DFT results

We ran DD-PBE0 on r2SCAN geometries on Ir_i in amorphous Ta$_{2}$O$_{5}$ (in charge state -1, E$_{F}$ = (E$_{VBM}$ + E$_{CBM}$)/2, averaged over the most favourable site per cell) (remark: not checked against measurements; a learned potential made the glass) and found that its insertion energy relative to an isolated Ir atom is -2.32 eV.

We ran PBEsol on r2SCAN geometries on a La dopant on a Si site in orthorhombic rhodium silicide [Pnma] (remark: not checked against measurements; may not be converged with the cell's size) and found that its solution energy of La relative to bulk La and bulk Si is 3.20 eV.